DFT results

| Formula | Space group | Theory | Remark | Mean Fermi speed [10⁵ m/s] |
|---|---|---|---|---|
| NiGa2 | P-3m1 | PBEsol | doubtful | 6.325 |